Computed values

1. (100) ReGa3 surface (P42/mnm, #136), 12.9 Å slab: r2SCAN calculated bandgap energy 0.00 eV
2. (10-10) MnSn surface (P6/mmm, #191), 7.7 Å slab: PBEsol vacuum work function 4.25 eV
3. MoVC2, (10-10) film, about 10 Å thick: PBEsol DOS near EF (about ±0.2 eV) 0.590 states/eV per atom
4. Zr2Fe3Si (P63/mmc, #194): r2SCAN+rVV10 (remark: doubtful: it includes the strain energy of another functional's geometry) formation energy from the elements -0.48 eV/atom
5. (11-20) Mn2Fe4Ni surface (R-3m, #166), 3.6 Å slab: MEAM (force field) specific surface energy 2.07 J/m^2
6. Nb2WS5Se (Cm, #8): OFR2 DOS near EF (about ±0.2 eV) 0.642 states/eV per atom
7. Hf3Zr3TaN8 (R-3m), neutral Hf vacancy, 30-atom cell: vdW-DF3-opt1 DOS near EF (about ±0.4 eV) 0.220 states/eV per atom
8. WMoS3Te (Cm), sheet, 2 layers: HSE06@PBE calculated bandgap energy 0.93 eV
9. Mn3Ru3ZnP4 (P-6m2), B substituting for P (9-fold site), 1 in 12: r2SCAN unit-cell parameter a 7.142 Å, lattice parameter c 3.262 Å, mean distance between the dopant and its 9 nearest neighbours 2.375 Å, per-atom volume change ΔV/V0 -1.856 %
10. K2VBr6 (Fm-3m, #225), neutral K vacancy (Vac_K), 36-atom cell, μi = μi(pure element): PBEsol E_f 3.75 eV
11. (100) Nb2WSi2 surface (P4/mbm, #127), 13.1 Å slab: HSE06 vacuum work function 4.49 eV
12. (111) Mg2RuH6 surface (Fm-3m, #225), 7.6 Å slab: r2SCAN IP 5.45 eV
13. (010) laurionite-type BaHOCl surface, 9.5 Å slab: PBEsol calculated bandgap energy 4.59 eV
14. CaY2Au3 (P4/mmm): HSE12s+SOC calculated bandgap energy 0.00 eV
15. Na3NpO4 (Fmmm, #69): MS-B86bl net spin magnetic moment per cell 8 μB, largest local magnetic moment (spin contribution) 2.177 μB
16. SrAu2AgGe, (010) film, film thickness ca. 9 Å, Miller indices {100} in the underlying tetragonal lattice, Si substitution at the outermost Ge positions: HSE06 vacuum work function 3.52 eV
17. (11-20) LiAuC2 surface (P-6m2, #187), 9.4 Å slab: r2SCAN+rVV10+SOC (remark: doubtful: it includes the strain energy of another functional's geometry) specific surface energy 0.44 J/m^2
18. ScSbO4 (P21/c, #14): r2SCAN harmonic mean of the directional hole effective masses 1.847 m0, median energy of optical excitations 8.933 eV
19. Ag3Rh3Co6Al4 (Cm, #8): HSEsol (remark: doubtful: it includes the strain energy of another functional's geometry) Rh3Co3Al2–Ag3Co3Al2 mixing energy (Pm endmembers as reference) 60.72 meV/atom
20. Ag3PSe4 (P-43n, #218), Si replacing P (SiP), substitution level 1/4: r2SCAN unit-cell parameter a 7.246 Å, mean distance between the dopant and its 4 nearest neighbours 2.272 Å, per-atom volume change ΔV/V0 -0.522 %
21. (010) Cu2O3 surface (Fdd2, #43), 5.9 Å slab: HSE06 IP 7.84 eV
22. LaNiCuGa (R3m), (11-20) surface, 4.2 Å film: HSE06 (remark: doubtful: it includes the strain energy of another functional's geometry) specific surface energy 1.22 J/m^2
23. (110) Pb2SSe surface (I41/amd, #141), 8.5 Å slab: r2SCAN+rVV10 IP 4.76 eV
24. CdSn5O6 (Pm, #6), sheet, 1L: rev-vdW-DF2 cleavage energy Ecl 0.44 J/m^2